Relaxed structures from a DFT study of these cases:
- an N vacancy with added F near the interface of pseudomorphic Al0.25Ga0.75N on GaN(0001)
- an N vacancy near the interface of pseudomorphic Al0.25Ga0.75N on GaN(0001)

They can include metastable forms and reference structures, such as a clean host or a free molecule. Learned potentials proposed many of the starting structures, and made any amorphous part.

A periodic cell (Al20FGa140N160, net moment 1 μB), relaxed in HSE06:
321
Lattice="12.7344 0 0 0 11.0283 0 0 0 25.7721" pbc="T T T"
N 0.001 1.839 0.717
N 3.181 1.835 0.683
N 6.368 1.838 0.717
N 9.555 1.835 0.684
N 1.589 4.594 0.722
N 4.777 4.593 0.718
N 7.958 4.592 0.718
N 11.148 4.594 0.723
N 0.001 7.352 0.67
N 3.181 7.354 0.721
N 6.367 7.353 0.685
N 9.555 7.353 0.724
N 1.594 10.107 0.715
N 4.773 10.103 0.724
N 7.962 10.102 0.723
N 11.142 10.107 0.715
Ga 1.595 0.919 1.342
Ga 4.772 0.92 1.339
Ga 7.964 0.919 1.338
Ga 11.141 0.919 1.341
Ga 3.184 3.67 1.34
Ga 6.368 3.674 1.349
Ga 9.552 3.67 1.338
Ga 1.585 6.436 1.341
Ga 4.779 6.434 1.339
Ga 7.956 6.433 1.339
Ga 11.151 6.435 1.342
Ga 0.001 9.183 1.336
Ga 6.367 9.183 1.346
Ga 0.001 3.674 1.355
Ga 3.182 9.189 1.355
Ga 9.553 9.189 1.355
N 1.594 0.917 3.296
N 4.774 0.918 3.295
N 7.961 0.918 3.295
N 11.143 0.917 3.296
N 0.001 3.673 3.304
N 3.184 3.672 3.296
N 6.368 3.674 3.302
N 9.552 3.673 3.295
N 1.59 6.433 3.296
N 4.777 6.432 3.296
N 7.959 6.432 3.295
N 11.147 6.433 3.297
N 0.001 9.186 3.292
N 3.183 9.188 3.304
N 6.367 9.187 3.3
N 9.553 9.189 3.304
Ga 0.001 1.835 3.93
Ga 3.184 1.836 3.931
Ga 6.368 1.836 3.927
Ga 9.552 1.836 3.93
Ga 1.594 4.594 3.929
Ga 4.776 4.593 3.928
Ga 7.961 4.593 3.927
Ga 11.143 4.594 3.928
Ga 3.184 7.349 3.929
Ga 6.368 7.349 3.931
Ga 9.552 7.349 3.928
Ga 0.002 7.351 3.933
Ga 1.591 10.107 3.93
Ga 4.776 10.109 3.929
Ga 7.96 10.109 3.928
Ga 11.146 10.107 3.928
N 0.002 1.836 5.883
N 3.184 1.836 5.886
N 6.367 1.836 5.883
N 9.553 1.836 5.885
N 1.593 4.594 5.884
N 4.776 4.593 5.883
N 7.96 4.593 5.883
N 11.145 4.593 5.883
N 3.184 7.349 5.884
N 6.368 7.349 5.885
N 9.553 7.35 5.883
N 0.003 7.351 5.886
N 1.591 10.107 5.884
N 4.775 10.108 5.884
N 7.961 10.108 5.882
N 11.146 10.107 5.882
Ga 1.591 0.916 6.516
Ga 4.776 0.917 6.516
Ga 7.959 0.917 6.513
Ga 11.146 0.916 6.514
Ga 0.002 3.674 6.516
Ga 3.184 3.675 6.516
Ga 6.368 3.674 6.516
Ga 9.553 3.675 6.514
Ga 1.593 6.431 6.519
Ga 4.775 6.43 6.515
Ga 7.961 6.431 6.515
Ga 11.145 6.431 6.514
Ga 0.001 9.188 6.52
Ga 3.183 9.187 6.516
Ga 6.368 9.189 6.51
Ga 9.554 9.189 6.513
N 1.59 0.915 8.47
N 4.774 0.916 8.471
N 7.959 0.916 8.468
N 11.148 0.915 8.467
N 0.004 3.672 8.472
N 3.184 3.676 8.47
N 6.368 3.674 8.474
N 9.554 3.676 8.469
N 1.592 6.43 8.473
N 4.773 6.43 8.47
N 7.962 6.433 8.47
N 11.148 6.432 8.467
N 0.001 9.188 8.474
N 3.181 9.186 8.472
N 6.368 9.188 8.462
N 9.555 9.19 8.467
Ga 0.001 1.835 9.107
Ga 3.179 1.837 9.096
Ga 6.368 1.834 9.101
Ga 9.556 1.834 9.09
Ga 1.594 4.594 9.107
Ga 4.775 4.594 9.105
Ga 7.963 4.594 9.101
Ga 11.148 4.596 9.1
Ga 3.183 7.348 9.107
Ga 0.002 7.351 9.107
Ga 6.365 7.352 9.093
Ga 9.558 7.352 9.097
Ga 1.591 10.107 9.109
Ga 4.776 10.102 9.096
Ga 7.96 10.103 9.096
Ga 11.146 10.109 9.107
N 3.173 1.839 11.045
N 9.56 1.832 11.037
N 6.361 7.356 11.043
N 9.564 7.354 11.049
N 4.774 10.097 11.048
N 7.959 10.099 11.049
N 0 1.835 11.064
N 6.367 1.829 11.061
N 1.596 4.595 11.064
N 4.774 4.594 11.065
N 7.966 4.597 11.061
N 11.152 4.599 11.052
N 3.182 7.345 11.063
N 0.004 7.351 11.061
N 1.589 10.108 11.066
N 11.149 10.111 11.063
Ga 1.59 0.917 11.702
Ga 4.755 0.905 11.664
Ga 7.976 0.908 11.669
Ga 11.143 0.918 11.703
Ga 0.003 3.674 11.692
Ga 3.181 3.669 11.694
Ga 6.37 3.674 11.677
Ga 9.569 3.665 11.67
Ga 1.59 6.431 11.705
Ga 4.779 6.436 11.693
Ga 11.148 6.433 11.7
Ga 7.962 6.454 11.663
Ga 0 9.186 11.705
Ga 3.181 9.184 11.69
Ga 6.367 9.188 11.694
Ga 9.555 9.19 11.687
N 4.707 0.909 13.608
N 8.011 0.917 13.617
N 9.581 3.631 13.618
N 0.007 3.674 13.64
N 6.378 3.669 13.645
N 7.935 6.494 13.608
N 3.176 9.18 13.638
N 9.557 9.194 13.634
N 1.614 0.933 13.663
N 11.112 0.937 13.664
N 3.183 3.636 13.658
N 1.562 6.445 13.666
N 11.175 6.448 13.661
N 4.807 6.452 13.657
N 6.365 9.16 13.656
N 12.732 9.153 13.666
Ga 6.354 1.764 14.152
Ga 4.766 4.6 14.245
Ga 8.017 4.641 14.153
Al 3.178 1.83 14.258
Al 9.547 1.84 14.26
Ga 12.731 1.839 14.284
Ga 1.591 4.591 14.285
Ga 11.151 4.591 14.282
Ga 3.181 7.349 14.284
Al 0 7.35 14.27
Al 6.371 7.358 14.255
Ga 9.558 7.363 14.276
Ga 1.59 10.105 14.282
Ga 4.765 10.098 14.275
Ga 7.965 10.105 14.28
Ga 11.141 10.112 14.284
N 6.321 1.761 16.058
N 8.004 4.669 16.059
N 3.176 1.833 16.157
N 9.527 1.851 16.162
N 12.728 1.873 16.242
N 1.577 4.572 16.243
N 4.848 4.551 16.236
N 11.181 4.578 16.238
N 0.004 7.352 16.166
N 3.192 7.37 16.242
N 6.367 7.354 16.155
N 9.561 7.401 16.233
N 1.621 10.088 16.239
N 4.735 10.075 16.233
N 7.989 10.088 16.237
N 11.11 10.101 16.241
Al 6.47 3.615 16.382
Ga 1.593 0.921 16.845
Ga 4.764 0.911 16.817
Ga 7.93 0.933 16.845
Ga 11.117 0.935 16.843
Al 0.002 3.676 16.841
Ga 3.201 3.657 16.844
Ga 9.526 3.692 16.845
Ga 1.586 6.433 16.847
Ga 4.8 6.425 16.843
Ga 7.96 6.444 16.817
Ga 11.151 6.436 16.843
Al 3.18 9.18 16.838
Ga 6.367 9.181 16.842
Al 9.55 9.197 16.841
Ga 12.73 9.185 16.845
F 7.343 3.109 17.766
N 12.732 3.676 18.734
N 3.178 9.202 18.732
N 9.551 9.18 18.735
N 1.626 0.945 18.804
N 7.977 0.901 18.83
N 11.1 0.942 18.804
N 4.757 0.951 18.791
N 3.162 3.646 18.804
N 9.57 3.664 18.829
N 7.92 6.429 18.791
N 1.554 6.456 18.807
N 4.787 6.467 18.804
N 11.177 6.454 18.804
N 6.363 9.139 18.805
N 12.732 9.159 18.804
Al 3.19 1.842 19.412
Al 9.537 1.843 19.413
Ga 12.729 1.847 19.409
Ga 1.562 4.594 19.413
Ga 11.159 4.595 19.421
Al 6.364 7.34 19.413
Ga 3.168 7.383 19.412
Ga 9.55 7.353 19.406
Al 12.729 7.359 19.409
Ga 1.593 10.114 19.409
Ga 4.77 10.106 19.406
Ga 7.967 10.085 19.421
Ga 11.129 10.108 19.408
Ga 6.367 1.786 19.522
N 6.272 3.728 19.462
Ga 8 4.618 19.522
Ga 4.647 4.668 19.499
N 3.188 1.837 21.306
N 9.547 1.839 21.311
N 6.368 7.345 21.307
N 0 7.354 21.3
N 0 1.876 21.369
N 1.554 4.576 21.373
N 11.186 4.578 21.382
N 3.178 7.396 21.371
N 9.555 7.389 21.369
N 1.622 10.094 21.368
N 4.739 10.084 21.368
N 7.995 10.074 21.382
N 11.11 10.091 21.369
N 6.369 1.819 21.473
N 4.76 4.604 21.457
N 7.974 4.6 21.473
Ga 1.597 0.924 21.974
Ga 4.755 0.904 22.013
Ga 7.983 0.9 22.012
Ga 11.135 0.923 21.974
Al 0.001 3.675 21.982
Ga 3.159 3.658 22.011
Al 6.369 3.673 21.966
Ga 9.576 3.662 22.012
Ga 1.582 6.438 21.976
Ga 11.152 6.437 21.978
Ga 4.776 6.463 22.011
Ga 7.961 6.456 22.014
Ga -0.001 9.183 21.972
Al 3.178 9.192 21.977
Ga 6.366 9.179 21.979
Al 9.556 9.185 21.979
N 1.624 0.937 23.932
N 11.111 0.936 23.933
N 0.002 3.674 23.875
N 6.365 3.675 23.875
N 1.557 6.451 23.933
N 11.178 6.452 23.936
N 0.001 9.149 23.93
N 3.181 9.19 23.871
N 6.365 9.151 23.938
N 9.555 9.187 23.874
N 4.73 0.93 23.961
N 8.005 0.93 23.962
N 3.174 3.63 23.958
N 9.562 3.629 23.962
N 4.809 6.463 23.958
N 7.926 6.464 23.962
Ga 0 1.841 24.536
Ga 6.368 1.842 24.533
Ga 1.583 4.593 24.545
Ga 4.781 4.591 24.535
Ga 7.954 4.59 24.533
Ga 11.152 4.593 24.545
Al 0 7.352 24.543
Ga 3.178 7.36 24.544
Ga 9.557 7.358 24.547
Ga 1.595 10.106 24.534
Ga 4.769 10.1 24.547
Ga 7.966 10.099 24.544
Ga 11.14 10.105 24.534
Al 3.177 1.832 24.561
Al 9.559 1.832 24.561
Al 6.367 7.358 24.563

A periodic cell (Al20FGa140N160, charge -1), relaxed in HSE06:
321
Lattice="12.7344 0 0 0 11.0283 0 0 0 25.7721" pbc="T T T"
N 3.18 1.838 0.674
N 6.364 1.841 0.712
N 9.549 1.839 0.669
N 12.732 1.841 0.717
N 1.587 4.596 0.72
N 4.774 4.595 0.716
N 7.955 4.595 0.713
N 11.142 4.595 0.715
N 3.18 7.357 0.719
N 6.365 7.353 0.676
N 9.548 7.355 0.719
N 12.733 7.354 0.673
N 1.591 10.11 0.716
N 4.77 10.109 0.717
N 7.959 10.108 0.714
N 11.139 10.109 0.716
Ga 1.593 0.922 1.337
Ga 4.769 0.923 1.334
Ga 7.961 0.923 1.331
Ga 11.134 0.923 1.334
Ga 3.181 3.672 1.335
Ga 6.365 3.676 1.345
Ga 9.548 3.671 1.332
Ga 12.731 3.677 1.348
Ga 1.584 6.438 1.338
Ga 4.777 6.436 1.335
Ga 7.952 6.435 1.335
Ga 11.145 6.436 1.335
Ga 3.181 9.192 1.35
Ga 6.365 9.186 1.335
Ga 9.548 9.191 1.347
Ga 12.732 9.187 1.336
N 1.591 0.92 3.294
N 4.772 0.921 3.293
N 7.959 0.921 3.291
N 11.139 0.921 3.293
N 3.182 3.674 3.293
N 6.365 3.676 3.299
N 9.549 3.674 3.291
N 12.732 3.676 3.302
N 1.588 6.435 3.295
N 4.775 6.435 3.293
N 7.955 6.434 3.293
N 11.143 6.435 3.293
N 3.181 9.191 3.302
N 6.365 9.189 3.293
N 9.549 9.191 3.301
N 12.733 9.189 3.294
Ga 3.182 1.838 3.932
Ga 6.366 1.838 3.927
Ga 9.549 1.839 3.93
Ga 12.732 1.838 3.929
Ga 1.591 4.596 3.929
Ga 4.773 4.596 3.928
Ga 7.958 4.595 3.927
Ga 11.14 4.596 3.928
Ga 3.182 7.352 3.93
Ga 6.365 7.352 3.931
Ga 9.549 7.351 3.928
Ga 12.733 7.353 3.933
Ga 1.589 10.11 3.93
Ga 4.774 10.11 3.928
Ga 7.956 10.111 3.927
Ga 11.142 10.11 3.928
N -0.001 1.838 5.884
N 3.182 1.838 5.885
N 6.366 1.838 5.882
N 9.55 1.838 5.884
N 1.591 4.596 5.884
N 4.774 4.595 5.883
N 7.959 4.595 5.883
N 11.142 4.595 5.883
N 0 7.352 5.886
N 3.182 7.352 5.884
N 6.366 7.352 5.884
N 9.55 7.352 5.883
N 1.591 10.109 5.884
N 4.774 10.109 5.883
N 7.958 10.11 5.881
N 11.143 10.109 5.883
Ga 1.59 0.918 6.521
Ga 4.774 0.919 6.521
Ga 7.958 0.919 6.519
Ga 11.142 0.919 6.521
Ga 0 3.676 6.521
Ga 3.183 3.677 6.521
Ga 6.366 3.676 6.52
Ga 9.55 3.677 6.52
Ga 1.591 6.433 6.524
Ga 4.774 6.433 6.521
Ga 7.958 6.433 6.52
Ga 11.142 6.433 6.521
Ga -0.001 9.19 6.522
Ga 3.182 9.189 6.522
Ga 6.366 9.191 6.519
Ga 9.55 9.191 6.519
N 1.591 0.917 8.473
N 4.774 0.918 8.472
N 7.958 0.918 8.47
N 11.144 0.918 8.472
N 0.001 3.676 8.475
N 3.183 3.677 8.472
N 6.367 3.676 8.473
N 9.552 3.677 8.471
N 1.592 6.432 8.476
N 4.774 6.432 8.472
N 7.959 6.434 8.472
N 11.144 6.433 8.473
N 0.001 9.189 8.474
N 3.182 9.188 8.476
N 6.367 9.19 8.47
N 9.551 9.191 8.472
Ga 0.001 1.837 9.113
Ga 3.182 1.839 9.11
Ga 6.367 1.836 9.111
Ga 9.551 1.838 9.109
Ga 1.594 4.595 9.118
Ga 4.774 4.596 9.114
Ga 7.96 4.596 9.112
Ga 11.143 4.596 9.114
Ga 3.184 7.349 9.118
Ga 0.001 7.351 9.115
Ga 6.365 7.353 9.11
Ga 9.552 7.352 9.112
Ga 1.591 10.109 9.117
Ga 4.776 10.107 9.112
Ga 7.957 10.108 9.112
Ga 11.144 10.108 9.113
N 0.003 1.836 11.063
N 3.179 1.84 11.057
N 6.365 1.832 11.06
N 9.553 1.836 11.055
N 1.597 4.595 11.071
N 4.773 4.596 11.064
N 7.963 4.599 11.06
N 11.145 4.597 11.064
N 3.185 7.346 11.071
N 0.003 7.35 11.065
N 6.363 7.354 11.056
N 9.556 7.352 11.061
N 1.59 10.109 11.069
N 4.775 10.105 11.061
N 7.957 10.107 11.062
N 11.147 10.107 11.063
Ga 1.594 0.919 11.712
Ga 4.767 0.915 11.699
Ga 7.962 0.918 11.705
Ga 11.145 0.918 11.702
Ga 0.002 3.675 11.703
Ga 3.188 3.673 11.717
Ga 6.369 3.675 11.694
Ga 9.553 3.674 11.705
Ga 1.591 6.431 11.717
Ga 4.78 6.43 11.717
Ga 7.958 6.442 11.699
Ga 11.145 6.434 11.713
Ga 0 9.186 11.714
Ga 3.184 9.186 11.703
Ga 6.366 9.188 11.711
Ga 9.552 9.191 11.699
N 4.724 0.923 13.641
N 11.126 0.929 13.648
N 0.005 3.675 13.646
N 6.373 3.673 13.627
N 7.93 6.475 13.641
N 3.181 9.181 13.646
N 9.554 9.195 13.641
N 1.62 0.933 13.667
N 7.991 0.933 13.651
N 3.191 3.64 13.673
N 9.557 3.642 13.652
N 1.564 6.446 13.672
N 4.809 6.444 13.673
N 11.174 6.451 13.668
N 0.001 9.151 13.67
N 6.364 9.159 13.665
Ga -0.001 1.838 14.291
Al 3.182 1.834 14.276
Ga 6.35 1.827 14.264
Al 9.562 1.832 14.259
Ga 1.597 4.589 14.298
Ga 4.798 4.582 14.312
Ga 7.961 4.616 14.264
Ga 11.144 4.591 14.294
Al 0.002 7.348 14.28
Ga 3.188 7.346 14.297
Al 6.368 7.357 14.276
Ga 9.552 7.359 14.29
Ga 1.594 10.105 14.292
Ga 4.77 10.107 14.29
Ga 7.961 10.112 14.293
Ga 11.142 10.109 14.291
N 9.607 1.806 16.119
N 3.164 1.836 16.169
N 6.286 1.804 16.17
N 0.01 1.874 16.246
N 11.193 4.584 16.242
N 7.949 4.681 16.17
N 0.008 7.349 16.173
N 6.357 7.367 16.169
N 9.568 7.405 16.243
N 1.622 10.087 16.247
N 4.729 10.072 16.243
N 7.99 10.077 16.243
N 11.123 10.085 16.246
N 1.575 4.573 16.251
N 4.84 4.557 16.263
N 3.187 7.373 16.251
Ga 4.745 0.907 16.836
Ga 7.957 0.927 16.848
Ga 11.142 0.922 16.84
Al 0.007 3.677 16.85
Ga 9.545 3.674 16.848
Ga 7.956 6.466 16.835
Al 3.179 9.177 16.848
Ga 1.596 0.923 16.853
Al 6.45 3.628 16.891
Ga 3.207 3.664 16.857
Ga 1.588 6.43 16.855
Ga 4.795 6.417 16.857
Ga 11.152 6.436 16.853
Ga 0.001 9.177 16.852
Ga 6.362 9.187 16.854
Al 9.555 9.196 16.85
F 7.905 2.788 17.576
N 0.01 3.681 18.745
N 3.175 9.198 18.743
N 9.555 9.174 18.746
N 1.618 0.942 18.813
N 4.733 0.937 18.806
N 11.107 0.94 18.807
N 3.162 3.642 18.819
N 6.267 3.732 18.84
N 1.556 6.457 18.816
N 4.786 6.466 18.819
N 7.923 6.455 18.807
N 11.188 6.465 18.814
N 6.354 9.136 18.815
N -0.001 9.161 18.813
N 7.984 0.845 18.871
N 9.626 3.689 18.87
Al 3.181 1.843 19.412
Al 9.535 1.846 19.403
Ga 6.367 1.851 19.416
Ga 12.725 1.851 19.41
Ga 1.58 4.594 19.416
Ga 7.946 4.585 19.416
Ga 11.18 4.613 19.44
Al 6.358 7.342 19.412
Ga 9.552 7.348 19.41
Al 0.001 7.364 19.414
Ga 3.176 7.373 19.414
Ga 1.594 10.114 19.411
Ga 4.768 10.109 19.409
Ga 7.961 10.063 19.439
Ga 11.127 10.11 19.409
Ga 4.73 4.619 19.455
N 3.179 1.842 21.308
N 9.546 1.839 21.308
N 6.36 7.348 21.31
N -0.001 7.36 21.309
N 6.36 1.873 21.388
N 12.73 1.88 21.376
N 1.554 4.581 21.381
N 4.781 4.591 21.415
N 7.924 4.58 21.389
N 11.188 4.589 21.404
N 3.176 7.397 21.38
N 9.551 7.386 21.378
N 1.62 10.097 21.375
N 4.739 10.091 21.376
N 7.987 10.069 21.403
N 11.105 10.092 21.376
Ga 1.594 0.928 21.972
Ga 4.764 0.924 21.974
Ga 7.962 0.917 21.964
Ga 11.128 0.927 21.97
Al 0 3.679 21.986
Ga 3.171 3.669 21.988
Al 6.357 3.681 21.969
Ga 9.552 3.672 21.965
Ga 1.58 6.441 21.976
Ga 4.773 6.446 21.987
Ga 7.948 6.437 21.975
Ga 11.151 6.444 21.983
Al 3.178 9.196 21.976
Ga 6.359 9.176 21.98
Al 9.55 9.184 21.982
Ga 12.731 9.188 21.973
N 1.622 0.94 23.935
N 4.735 0.939 23.937
N 7.99 0.938 23.933
N 11.106 0.939 23.934
N 3.175 3.636 23.947
N 9.549 3.638 23.934
N 0 3.676 23.881
N 6.362 3.678 23.872
N 1.554 6.455 23.938
N 4.804 6.459 23.947
N 7.921 6.457 23.939
N 11.175 6.457 23.943
N 3.179 9.193 23.873
N 6.36 9.15 23.942
N 9.551 9.189 23.879
N 12.732 9.153 23.935
Al 3.179 1.838 24.545
Ga 6.365 1.844 24.525
Al 9.547 1.839 24.536
Ga 12.731 1.843 24.533
Ga 1.584 4.595 24.538
Ga 4.776 4.594 24.53
Ga 7.952 4.593 24.526
Ga 11.143 4.594 24.53
Ga 3.179 7.361 24.535
Al 6.364 7.354 24.547
Ga 9.547 7.357 24.536
Al 12.732 7.356 24.544
Ga 1.592 10.11 24.531
Ga 4.767 10.109 24.533
Ga 7.96 10.108 24.527
Ga 11.136 10.109 24.532

A periodic cell (Al20FGa140N160, charge -1), relaxed in HSE06:
321
Lattice="12.7344 0 0 0 11.0283 0 0 0 25.7721" pbc="T T T"
N 0 1.842 0.721
N 3.183 1.838 0.672
N 6.367 1.84 0.713
N 9.551 1.838 0.672
N 1.589 4.596 0.719
N 4.777 4.594 0.72
N 7.957 4.594 0.72
N 11.145 4.596 0.719
N 0 7.353 0.672
N 3.183 7.355 0.717
N 6.367 7.352 0.67
N 9.551 7.355 0.717
N 1.593 10.108 0.718
N 4.773 10.108 0.712
N 7.961 10.108 0.712
N 11.141 10.108 0.718
Ga 1.597 0.922 1.336
Ga 4.771 0.921 1.332
Ga 7.963 0.921 1.332
Ga 11.137 0.922 1.336
Ga 3.183 3.671 1.336
Ga 6.367 3.674 1.349
Ga 9.551 3.671 1.336
Ga 1.587 6.437 1.337
Ga 4.78 6.436 1.335
Ga 7.954 6.436 1.335
Ga 11.147 6.437 1.337
Ga 0 9.185 1.337
Ga 3.185 9.191 1.348
Ga 6.367 9.185 1.331
Ga 9.549 9.191 1.348
Ga 0 3.678 1.352
N 1.593 0.92 3.294
N 4.773 0.92 3.292
N 7.96 0.92 3.292
N 11.14 0.92 3.294
N 0 3.677 3.304
N 3.183 3.674 3.294
N 6.367 3.676 3.302
N 9.551 3.674 3.294
N 1.589 6.435 3.295
N 4.777 6.435 3.293
N 7.957 6.435 3.293
N 11.144 6.435 3.295
N 0 9.188 3.295
N 3.183 9.191 3.301
N 6.367 9.189 3.291
N 9.55 9.191 3.301
Ga 0 1.837 3.93
Ga 3.184 1.838 3.932
Ga 6.367 1.837 3.928
Ga 9.55 1.838 3.932
Ga 1.593 4.596 3.93
Ga 4.774 4.596 3.928
Ga 7.96 4.596 3.928
Ga 11.141 4.596 3.93
Ga 0 7.353 3.934
Ga 3.184 7.352 3.929
Ga 6.367 7.353 3.93
Ga 9.55 7.352 3.929
Ga 1.591 10.11 3.929
Ga 4.776 10.11 3.928
Ga 7.957 10.11 3.928
Ga 11.143 10.11 3.929
N 0 1.838 5.885
N 3.183 1.839 5.886
N 6.367 1.838 5.883
N 9.551 1.838 5.886
N 1.591 4.596 5.885
N 4.775 4.596 5.884
N 7.959 4.596 5.884
N 11.142 4.596 5.885
N 0 7.352 5.887
N 3.183 7.352 5.884
N 6.367 7.353 5.884
N 9.551 7.352 5.884
N 1.591 10.11 5.884
N 4.775 10.11 5.883
N 7.959 10.11 5.883
N 11.143 10.11 5.884
Ga 1.591 0.919 6.522
Ga 4.775 0.919 6.521
Ga 7.958 0.919 6.521
Ga 11.143 0.919 6.522
Ga 0 3.676 6.524
Ga 3.183 3.677 6.522
Ga 6.367 3.677 6.521
Ga 9.551 3.677 6.522
Ga 1.592 6.433 6.523
Ga 4.775 6.434 6.52
Ga 7.959 6.433 6.52
Ga 11.142 6.433 6.523
Ga 0 9.191 6.522
Ga 3.183 9.191 6.521
Ga 6.367 9.191 6.521
Ga 9.55 9.191 6.521
N 1.59 0.92 8.474
N 4.774 0.92 8.472
N 7.959 0.92 8.472
N 11.143 0.92 8.474
N -0.001 3.676 8.479
N 3.182 3.677 8.474
N 6.367 3.678 8.475
N 9.551 3.677 8.474
N 1.591 6.432 8.475
N 4.775 6.434 8.471
N 7.959 6.434 8.471
N 11.143 6.432 8.475
N 0 9.19 8.473
N 3.182 9.19 8.475
N 6.367 9.191 8.472
N 9.552 9.19 8.475
Ga 0 1.837 9.118
Ga 3.183 1.839 9.113
Ga 6.367 1.838 9.113
Ga 9.551 1.839 9.113
Ga 1.592 4.595 9.119
Ga 4.773 4.597 9.114
Ga 7.961 4.597 9.114
Ga 11.141 4.595 9.119
Ga 3.183 7.35 9.114
Ga 9.551 7.35 9.114
Ga 0 7.352 9.115
Ga 6.367 7.352 9.111
Ga 1.589 10.111 9.114
Ga 4.776 10.11 9.113
Ga 7.958 10.11 9.113
Ga 11.145 10.111 9.114
N 0 1.835 11.071
N 3.181 1.84 11.06
N 6.367 1.839 11.062
N 9.553 1.84 11.06
N 1.593 4.595 11.071
N 4.769 4.599 11.063
N 7.965 4.599 11.063
N 11.141 4.595 11.071
N 3.182 7.346 11.063
N 9.552 7.346 11.063
N 0 7.352 11.065
N 6.367 7.35 11.058
N 1.586 10.113 11.063
N 4.776 10.11 11.062
N 7.958 10.11 11.062
N 11.148 10.113 11.063
Ga 1.594 0.92 11.715
Ga 4.773 0.921 11.708
Ga 7.961 0.921 11.708
Ga 11.139 0.92 11.715
Ga 0 3.675 11.705
Ga 3.184 3.674 11.715
Ga 6.367 3.683 11.691
Ga 9.549 3.674 11.715
Ga 1.59 6.433 11.715
Ga 4.777 6.436 11.713
Ga 7.957 6.436 11.713
Ga 11.144 6.433 11.715
Ga 0 9.188 11.714
Ga 3.178 9.188 11.691
Ga 6.367 9.188 11.708
Ga 9.555 9.188 11.691
N -0.001 3.673 13.649
N 6.367 3.697 13.624
N 3.167 9.182 13.623
N 9.566 9.182 13.623
N 1.622 0.936 13.67
N 4.743 0.938 13.654
N 7.991 0.939 13.654
N 11.112 0.936 13.67
N 3.184 3.642 13.671
N 9.549 3.642 13.671
N 1.559 6.446 13.671
N 11.174 6.446 13.671
N 4.804 6.456 13.668
N 7.93 6.456 13.668
N 0 9.153 13.669
N 6.367 9.155 13.653
Ga 0 1.837 14.298
Al 3.189 1.836 14.282
Al 9.545 1.835 14.282
Ga 6.367 1.857 14.275
Ga 1.591 4.591 14.296
Ga 4.779 4.599 14.294
Ga 7.955 4.599 14.294
Ga 11.143 4.591 14.296
Al 0 7.351 14.278
Ga 3.182 7.356 14.292
Al 6.367 7.36 14.281
Ga 9.552 7.356 14.292
Ga 1.594 10.106 14.292
Ga 4.761 10.102 14.274
Ga 7.973 10.102 14.274
Ga 11.14 10.106 14.292
N 3.177 1.842 16.171
N 9.557 1.841 16.171
N 6.367 1.957 16.184
N 1.558 4.574 16.25
N 4.795 4.594 16.248
N 7.938 4.594 16.248
N 11.176 4.574 16.25
N 0 7.35 16.173
N 6.367 7.348 16.172
N 3.17 7.375 16.247
N 9.564 7.375 16.247
N 1.607 10.092 16.246
N 4.673 10.051 16.183
N 8.06 10.051 16.183
N 11.127 10.092 16.246
N 0 1.872 16.251
Al 6.367 3.696 16.836
Al 3.168 9.183 16.836
Al 9.566 9.183 16.836
Ga 1.604 0.924 16.855
Ga 4.786 0.913 16.864
Ga 7.948 0.914 16.864
Ga 11.13 0.924 16.855
Al 0 3.672 16.852
Ga 3.185 3.663 16.855
Ga 9.548 3.663 16.855
Ga 1.581 6.431 16.854
Ga 4.782 6.447 16.857
Ga 7.952 6.447 16.857
Ga 11.153 6.431 16.854
Ga 0 9.182 16.855
Ga 6.367 9.203 16.863
F 6.367 0 17.622
N -0.001 3.682 18.747
N 6.367 3.673 18.739
N 3.181 9.189 18.738
N 9.553 9.189 18.738
N 1.607 0.942 18.817
N 11.126 0.941 18.817
N 3.163 3.65 18.817
N 9.57 3.65 18.817
N 4.799 6.43 18.819
N 7.934 6.43 18.819
N 1.555 6.46 18.814
N 11.178 6.46 18.814
N -0.001 9.158 18.815
N 4.657 0.986 18.881
N 8.076 0.986 18.881
N 6.367 9.052 18.881
Ga 0 1.849 19.418
Ga 6.367 1.828 19.404
Al 3.142 1.86 19.445
Al 9.592 1.86 19.445
Ga 1.579 4.605 19.416
Ga 4.776 4.574 19.412
Ga 7.957 4.573 19.412
Ga 11.154 4.605 19.416
Al 6.367 7.3 19.444
Al 0 7.361 19.413
Ga 3.189 7.363 19.411
Ga 9.545 7.363 19.411
Ga 1.603 10.11 19.411
Ga 4.782 10.112 19.403
Ga 7.952 10.112 19.403
Ga 11.13 10.109 19.411
N 3.162 1.85 21.337
N 9.573 1.85 21.337
N 6.367 7.325 21.336
N 0 7.357 21.307
N 0 1.88 21.383
N 6.367 1.875 21.382
N 1.555 4.584 21.381
N 4.804 4.569 21.38
N 7.93 4.569 21.38
N 11.178 4.584 21.381
N 3.184 7.389 21.377
N 9.55 7.389 21.377
N 1.624 10.093 21.378
N 4.741 10.089 21.381
N 7.993 10.089 21.381
N 11.11 10.093 21.378
Ga 1.592 0.923 21.986
Ga 4.763 0.925 21.962
Ga 7.971 0.925 21.962
Ga 11.142 0.923 21.986
Al 0 3.68 21.98
Ga 3.177 3.674 21.986
Al 6.367 3.671 21.976
Ga 9.556 3.674 21.986
Ga 1.583 6.443 21.975
Ga 4.777 6.428 21.982
Ga 7.957 6.427 21.982
Ga 11.15 6.443 21.975
Ga 0 9.186 21.973
Al 3.186 9.192 21.974
Ga 6.367 9.175 21.96
Al 9.548 9.192 21.974
N 1.622 0.937 23.945
N 4.739 0.94 23.933
N 7.995 0.94 23.933
N 11.112 0.937 23.945
N 3.181 3.641 23.945
N 9.553 3.641 23.945
N -0.001 3.677 23.877
N 6.367 3.678 23.875
N 1.556 6.455 23.937
N 4.806 6.45 23.942
N 7.928 6.45 23.942
N 11.178 6.455 23.937
N 6.367 9.149 23.932
N 0 9.151 23.935
N 3.181 9.19 23.873
N 9.552 9.19 23.873
Ga 0 1.844 24.539
Al 3.184 1.838 24.541
Ga 6.367 1.841 24.525
Al 9.55 1.838 24.541
Ga 1.586 4.596 24.536
Ga 4.78 4.592 24.537
Ga 7.954 4.591 24.537
Ga 11.148 4.596 24.536
Al 0 7.354 24.542
Ga 3.182 7.358 24.533
Al 6.367 7.352 24.538
Ga 9.551 7.358 24.533
Ga 1.596 10.105 24.534
Ga 4.772 10.108 24.524
Ga 7.961 10.108 24.524
Ga 11.138 10.105 24.534
